First-principles data

When the (112̄0) 180° domain boundary of R3c LiNbO₃ (the Y wall, at +3% biaxial strain across the polar axis) is calculated with r2SCAN+rVV10, the mean bond length of Li (inside a domain) is 2.194 Å, the mean bond length of Nb (inside a domain) is 2.012 Å, the mean bond length of Li (at the wall) is 2.206 Å, the mean bond length of Nb (at the wall) is 2.002 Å, the mean bond length of Li (at the moving wall's transition state) is 2.192 Å and the mean bond length of Nb (at the moving wall's transition state) is 2.003 Å.
When the reaction CO2* → CO* + O* on Si-terminated tetragonal MoSi2(112) precovered with 7.3 O per nm² (1.24 nm² cell) is calculated with rev-vdW-DF2 (remark: this method missed its lab check on clean surfaces' barriers; the layer has a lower arrangement that the search missed; the surface itself rearranges; counts from the reactant's rearranged layer; the top may be too high, as its layer is in a higher form than the reactant's; may include a further rebuilding of the surface; only an estimate, as no saddle converged), the energy of the transition state less that on the clean surface, both relative to the gas is -0.63 eV.
We ran r2SCAN-D4/SMD//B3LYP-D4 on Si-Si scission by H₂F₃⁻(aq) (Si model cluster: Si(SiH₃)₂(OH)-SiH₃) (3 further explicit waters, etchant at 1 mol/L, associative path) (remark: this method missed its lab check) and found that its Gibbs energy of the reactant complex relative to the separated reactants (25 °C) is 9.7 kJ/mol, its Gibbs energy of the first transition state relative to the separated reactants (Si-F forms and 2 H transfers, 25 °C) is 49.1 kJ/mol, its Gibbs energy of the first intermediate relative to the separated reactants (adduct, 25 °C) is 44.4 kJ/mol, its Gibbs energy of the second transition state relative to the separated reactants (Si-Si breaks and H transfer, 25 °C) is 75.9 kJ/mol, its Gibbs energy of the second intermediate relative to the separated reactants (with the bond broken and a new group on the center, 25 °C) is 60.9 kJ/mol and its Gibbs energy of the product complex relative to the separated reactants (25 °C) is -70.3 kJ/mol.
When the reaction Sr-O + H2O → Sr-OH + H-O of one molecule with one Sr-O bond in amorphous SrTiO3 (at one 2.59 Å bond picked as typical, with the attacked Sr bonded to 7 O, and the leaving O to 1 Ti and 3 Sr at angles of 89°, 97° and 110° to the bond) is calculated with PBE0-D3(BJ) on r2SCAN+rVV10 geometries (remark: the same calculation in r2SCAN+rVV10 missed its lab check on reaction energies; a learned potential made the glass; other bonds change too; the search is unsure in glasses with a metal; the attacked bond doesn't fully break), the reaction energy (from the free gas and the empty glass, negative if favourable) is 0.09 eV.
When an O atom (bonded to 2 In and 2 Zn; 3.49 Å from the defect) at interstitial H (charge -1; as H on metal; nearest metals Zn at 1.7 Å, Zn at 1.8 Å, Ga at 2.2 Å, Zn at 2.9 Å and Zn at 3.1 Å) in a-InGaZnO (In:Ga:Zn = 1:1:2) is calculated with LAK on r2SCAN geometries (remark: such values missed their lab check; a learned potential made the glass; usually not the lowest form at this charge; includes a lasting rearrangement of the glass; the sign means little, as η is near 1), the quadrupole coupling C_Q of ¹⁷O is 2.66 MHz.
We ran scalar-relativistic r2SCAN on the neon–barium neutral-atom pair in isolation (lowest electronic state found) and found that its highest occupied orbital energy (0.2 Å apart) is -3.18 eV, its highest occupied orbital energy (0.25 Å apart) is -3.62 eV, its highest occupied orbital energy (0.3 Å apart) is -3.23 eV, its highest occupied orbital energy (0.4 Å apart) is -1.90 eV, its highest occupied orbital energy (0.45 Å apart) is -2.96 eV and its highest occupied orbital energy (0.5 Å apart) is -2.91 eV.
When the first transition state in the aqueous cleavage of the In-O bond of In(OH)2(H2O)-OIn(OH)2(H2O) (a cluster model of In2O3) by two HF (3 further explicit waters, etchant at 1 mol/L, its parts already together, a path on which the metal first binds the new group; at this point: In-F forms and H transfer) is calculated with B3LYP-D4/C-PCM, the In-O distance (bond to the leaving group) is 2.149 Å, the magnitude of the imaginary frequency is 183 cm-1, the In-F distance (forming bond) is 2.843 Å and the angle between the forming bond and the bond to the leaving group is 94 degrees.
We ran r2SCAN+rVV10 on XeF₂ adsorbed on H-terminated Si(111), with one H on each top Si atom (coverage 0.87 per nm², intact) (remark: at best metastable, as a reacted form is lower in r2SCAN+rVV10) and found that its deformation energy of the surface is 0.01 eV, its deformation energy of the adsorbate is 0.00 eV, its interaction energy of the deformed adsorbate and surface is -0.22 eV, its nonlocal dispersion term of the adsorption energy is -0.15 eV, its zero-point energy change on adsorption is 0.01 eV and its highest harmonic wavenumber of the adsorbate is 538 cm-1.
When an O vacancy near the interface of SiO2 on GaN(1-100) (2.2 Å into the amorphous SiO2 from interface 2, at a site bonded to 2 Si) is calculated with HSE (remark: one site in one model; this method missed its lab check; includes rebonding), the mass-weighted displacement ΔQ between the charge states (+2/0) is 6.9 amu^½ Å.
When one F atom on free-standing monolayer 1H-MoS2 with O in place of one S of the upper face (at the transition state for passing through) is calculated with r2SCAN+rVV10, the harmonic wavenumber of the guest with the sheet held still (highest mode) is 379 cm-1, the harmonic wavenumber of the guest with the sheet held still (2nd highest mode) is 350 cm-1 and the harmonic wavenumber of the guest with the sheet held still (3rd highest mode, negative if imaginary) is -156 cm-1.
When gaseous GeF3(OH)⁻ (doublet, anion of: trifluoro(hydroxy)germane) is calculated with ωB97X-D3(BJ), the highest Hirshfeld spin population on one F atom is 0.14 and the Hirshfeld spin population on the hydroxo ligand is 0.05.
We ran BEEF-vdW on rescaled rev-vdW-DF2 geometries on S substituting for one Si atom in the outermost atomic layer of Si-terminated NbSi₂(101̄2) (remark: the same calculation in rev-vdW-DF2 missed its lab check on pure metals) and found that its substitution energy (S taken from gaseous H2S minus H2, Si returned to solid Si) is -1.21 eV and its segregation energy (from the like site 4.1 Å deep, negative if this site is favored) is -1.79 eV.
When a surface N atom (bonded to H and Si, and to Hf of the adsorbate; donating an H bond to N; level with the adsorbate-free surface's top heavy atom) beside the adsorbed product of the step N-Hf(C5H5)(NMe2)2* + NH3 → N-Hf(C5H5)(NH2)(NMe2)* + HNMe2 (earlier: HfCp(NMe2)3 binds at N-H and loses NMe2 as HNMe2) on β-Si3N4(0001) with 6.0 NH2 and 6.0 NH per nm² (coverage 0.67 per nm²) is calculated with r2SCAN on r2SCAN+rVV10 geometries (remark: the product may have lower forms), the Bader charge of N (ground state) is -1.82 e and the Bader charge of N (with the core hole, counting its charge) is -1.49 e.
When the reaction Hf(NMe2)4 → Hf(NMe2)3* + NMe2* (Hf(NMe2)4 = tetrakis(dimethylamido)hafnium) at a full inhibitor layer of benzaldehyde (bound by benzaldehyde → C7H5O* + ½ H2; 2.5 per nm²), less one molecule per cell, on bare Ru(0001) (1.57 nm² cell, gas at 10 Pa) is calculated with transition-state theory on rev-vdW-DF2//r2SCAN+rVV10 (remark: not checked against measurements; the inhibitors move aside, over an unknown barrier; with estimated vibrations), the log10 of the rate constant of the reaction from the adsorbed state in s⁻¹ (250 °C) is -1.2.
We ran r²SCAN on the Σ17 (223)[1-10] symmetric tilt grain boundary in rock-salt TiN (remark: not checked against measurements) and found that its grain boundary energy is 2.433 J/m² and its excess volume per area is 0.37 Å.
We ran rev-vdW-DF2 on the reaction Al(CH3CH(CH2)CH3)2(N(CH3)2)* → Al(CH3CH(CH2)CH3)(N(CH3)2)* + CH3CH(CH2)CH3* on Al-terminated γ-TiAl(110) (remark: this method missed its lab check) and found that its activation barrier from the adsorbed reactant is 0.07 eV and its energy of the transition state relative to the gas-phase reactant is -1.80 eV.
When a C atom (in C2H5Ga; bonded to 2 H, C and Ga) of reacted GaEt3 (split into C2H5Ga (on Ni) and 2 × C2H5 (on Si)) on clean (010) face of orthorhombic NiSi (Pnma, shortest axis b) (coverage 0.89 per nm²) is calculated with r2SCAN ΔSCF on r2SCAN+rVV10 geometries (remark: its lab check passed, but had no case like this; the thin slab distorts; the surface is metastable, as it has a lower form; other products may be lower), the core-level C 1s binding energy (from the Fermi level, calibrated to one measured line) is 284.03 eV.
We ran B3LYP-D4/C-PCM on the first intermediate in the aqueous cleavage of the B-O bond of B(OH)2-OSi(OH)3 (a cluster model of borosilicate glass) by water (3 further explicit waters, in pure water, associative path; at this point: adduct) and found that its B-O distance (bond to the leaving group) is 1.437 Å.
We ran r²SCAN on a-In-Zn-O (In:Zn = 1:3) containing an H_i defect (charge -1, as a hydroxyl whose O is bonded to Zn at 1.97 Å, Zn at 2.00 Å, Zn at 2.02 Å, with the next O 1.59 Å from H) (remark: a learned potential made the glass; this method's wavenumbers just missed their lab check) and found that its harmonic O-H stretch wavenumber is 2946 cm-1, its O-H bond length is 1.000 Å and its Bader charge of H is 0.61 e.
We ran PBE0-D3(BJ) on the gas-phase reaction Zn(GeH3)Cl → ZnCl + GeH3 and found that its bond dissociation enthalpy at 298 K is 282.2 kJ/mol and its reaction entropy at 298 K and 1 bar is 153 J/(mol K).
When a H interstitial (Hᵢ) in AlAs (charge -1, atom: Al with 1 H at 1.86 Å and 4 As at 2.44 to 2.70 Å, 1.9 Å from the defect) is calculated with r2SCAN ΔSCF (remark: such values missed their lab check, which had only other elements), the core-level Al 2p binding-energy shift (relative to the perfect crystal) is -0.44 eV, the initial-state part of the Al 2p shift (relative to the perfect crystal) is -0.45 eV and the final-state (screening) part of the Al 2p shift (relative to the perfect crystal) is 0.01 eV.
We ran HSE06 on r2SCAN geometries on a Zn atom (neighbours O at 1.89, 1.99 and 2.00 Å; nearest metal Zn at 2.85 Å; 2.96 Å from the defect) at an O vacancy (charge +1; the missing O was bonded to 2 Ga and 1 Zn; nearest metals Ga at 1.7 Å, Ga at 2.9 Å, Zn at 3.0 Å, Ga at 3.0 Å and Ga at 3.7 Å) in amorphous ternary oxide containing gallium and zinc in a mole ratio of 1 to 1 (remark: not checked against measurements; a learned potential made the glass; the isotropic part lacks core polarization; this form is never the stable one in HSE06) and found that its isotropic ⁶⁷Zn hyperfine coupling is 2.4 MHz, its principal ⁶⁷Zn hyperfine value (smallest in size) is 2.1 MHz, its principal ⁶⁷Zn hyperfine value (middle in size) is 2.1 MHz and its principal ⁶⁷Zn hyperfine value (largest in size) is 2.9 MHz.
When a rearranged form of fluorinated wurtzite ZnO(10-10), with F, after replacing 0.7 O per nm² by 2 F each (1.34 nm² cell) is calculated with r2SCAN+rVV10 (remark: a rebuilt layer, which a real surface needn't reach; from a provisional projection), the mean F-Zn ICOHP (added F bonded to 3 Zn, with at least one of those over 0.6 Å above it) is -1.12 eV and the mean F-Zn bond order ICOBI (added F bonded to 3 Zn, with at least one of those over 0.6 Å above it) is 0.11.
When gaseous MgH(NMe2)⁺ (doublet, cation of: (dimethylamido)hydridomagnesium) is calculated with ωB97X-D3(BJ), the Hirshfeld charge on the Mg atom is 0.78 e, the Hirshfeld charge on the lone H on the central Mg is -0.18 e, the Hirshfeld charge on the dimethylamido ligand is 0.40 e, the Hirshfeld spin population on the Mg atom is 0.03, the Hirshfeld spin population on the lone H on the central Mg is 0.00 and the Hirshfeld spin population on the dimethylamido ligand is 0.97.
We ran ωB97M-V/SMD//B3LYP-D4 on Ga–As bond cleavage in Ga(OH)₂(H₂O)-AsH₂ (a cluster model of GaAs) by OH⁻ in aqueous solution (2 further explicit waters, etchant at 1 mol/L, an alternative to the lowest path found, hydrolysis) (remark: this method missed its lab check; the metal has fewer neighbors than in many solids, so may react far more easily than its film; the metal may hold too few waters; ωB97M-V's barriers on metals are below measured ones) and found that its Gibbs energy barrier at 25 °C (largest rise from the reactants or any minimum reached first) is 119.0 kJ/mol.
When CH₃C(CH)(CH₃)NH₂* dissociation to CH₃C(C)(CH₃)NH₂* + H* at the (111) surface of nickel is calculated with optB88-vdW//rev-vdW-DF2 (remark: not checked against measurements), the reaction energy (each species adsorbed separately) is -0.25 eV.
When hydrolysis of the B–N bond in the SiBN cluster model B(OH)₂-NHSiH₃ by H2O in aqueous solution (3 further explicit waters, in pure water, associative path) is calculated with PBE0-D3(BJ)/SMD//B3LYP-D4 (remark: this method missed its lab check), the Gibbs energy of the reactant complex relative to the separated reactants (25 °C) is 11.2 kJ/mol, the Gibbs energy of the first intermediate relative to the separated reactants (adduct, 25 °C) is 63.0 kJ/mol, the Gibbs energy of the second transition state relative to the separated reactants (3 H transfers, 25 °C) is 72.0 kJ/mol, the Gibbs energy of the second intermediate relative to the separated reactants (adduct, 25 °C) is 19.6 kJ/mol, the Gibbs energy of the third transition state relative to the separated reactants (B-N breaks, 25 °C) is 30.4 kJ/mol and the Gibbs energy of the product complex relative to the separated reactants (25 °C) is -7.4 kJ/mol.
When layered hexagonal phase of Ga₀.₇₅Sc₀.₂₅N with a lanthanum cation fraction of 2.08%, constrained to stay flat (stress-free, one quasi-random Ga35Sc12LaN48 cell) is calculated with DFT-LDA (remark: not checked against measurements), the lattice constant a is 3.410 Å and the lattice constant c is 4.537 Å.
When PtCl2 adsorbed on Si-terminated PtSi(011) (axes b < a < c) is calculated with rev-vdW-DF2, the zero-point energy change on adsorption is 0.01 eV, the net Bader charge on the adsorbate is -1.49 e, the work function change on adsorption (one adsorbate per 1.58 nm²) is 0.56 eV and the highest harmonic wavenumber of the adsorbate is 349 cm-1.
When Zr(NMe2)4 adsorbed on hydroxylated monoclinic ZrO2(-111), with 4.5 bridging OH per nm² (coverage 0.75 per nm², intact) is calculated with HSE06-D3//r2SCAN+rVV10 (remark: not checked against measurements; a bond of the surface opens), the adsorption energy (negative if bound) is -3.25 eV.
When randomly distributed O interstitials in Al₃Ti (I4/mmm) (D022 structure, 3.1 per 100 lattice sites, atoms at rest, averaged over directions) is calculated with PBEsol + Kubo-Greenwood (remark: not checked against measurements), the residual resistivity is 58.4 μΩ cm and the residual resistivity per defect concentration is 19 μΩ cm per % of sites.
When a F interstitial (Fᵢ) in wurtzite CdS is calculated with r2SCAN+rVV10, the distance from the F atom to its nearest neighbour, S (charge +1) is 1.69 Å.